Calculations on PdPt<sub>11</sub>Te<sub>6</sub> (space group P1) (two dopants in close proximity) with r2SCAN yield a near-Fermi-level density of states (DOS, window half-width ≈ 0.4 eV) of 0.432 states/eV per atom.